Computed values

PBEsol with Hubbard-I f levels run on Tm2Ir3Cu in R-3m, #166 finished: theoretical Hubbard-I band gap, where it vanishes or is determined by a 4f level = 0.0 eV
r2SCAN meta-GGA run on double perovskite Cs2NaInF6 finished: Debye sound velocity = 2.35 km/s, max. P-wave velocity V_P over all directions = 3.84 km/s, minimum sound velocity over all directions = 1.98 km/s, acoustic impedance Z (polycrystal) = 18.5 MRayl, minimum lattice thermal conductivity at 300 K (Cahill model) = 0.62 W/m·K
r²SCAN+U run on LiMn2(PO4)2 in C2, #5 finished: volume per atom = 12.9 Å^3/atom
DFT (PBE) run on ordered Rb0.2Li0.8F in Amm2, #38 finished: formation energy per atom = -2.87 eV per atom
r²SCAN+U run on MgNiCo2O4 in C2/m, #12 finished: largest local moment = 2.60 μB, magnetic polarization J = 0.62 T, magnetic energy difference ΔE = E_other − E_FM (lowest-energy other order) = -58 meV per magnetic atom
r2SCAN meta-GGA run on NiTeCl in P42/mmc finished: volume per atom = 22.8 Å^3/atom
r²SCAN+U run on FeNbCl6 in P1, #1 finished: formation energy per atom = -1.38 eV per atom
DFT (PBE) run on BaHgSe2 in Pmc2_1, #26 finished: formation energy per atom = -1.18 eV per atom